crystal  system  theory  bond distance between Sc and the ligand's sulfuryl O [Å]  r(Sc-OH) [Å]  distance from Sc to the nearest coordinated water oxygen [Å]  longest Sc–OH2 bond length [Å]
water-solvated [Sc(SO4)(OH)(H2O)5] complex  pentagonal bipyramidal, singlet, ligand bound by 1 sulfuryl O; ligand, in any protonation state: sulfate  B3LYP-D4/C-PCM with no outer waters  2.152  1.941  2.228  2.304